Formula; Method; Remark; top of the proposed energy profile, referenced to the adsorbed reactant [eV]
P2* → 2 P* on Mo(110); RPBE//rev-vdW-DF2; no saddle was found on the path; 0.00